Simulation summary

gamma-MnO2 [C2/m, #12], (001) facet, outermost layer O, subsurface O and Mn, from the bulk band edges by HSE06 hybrid DFT => IP 8.9 eV
LaNiBN [P4/nmm], (001) surface, ending in N over La by r2SCAN meta-GGA => direction-averaged surface stress (tensile positive) 3.7 N/m
SrZn2(AsO4)2 [P2_1/c, #14], Sr on the Zn site, site 4e at 0.43 0.07 0.72, in the growth that favours it most by r2SCAN with HSE06 band edges => formation energy E_f of the defect with charge +2 for a Fermi level at the top of the valence band 0.71 eV, formation energy E_f of the defect with charge +1 for a Fermi level at the top of the valence band 0.05 eV, formation energy E_f of the defect with charge 0 for a Fermi level at the top of the valence band 1.20 eV
BN [P63/mmc], Ru migration by the interstitial mechanism, hexagonal, charge +2 by HSE06 hybrid DFT => migration energy in the (0 0 1) plane 2.79 eV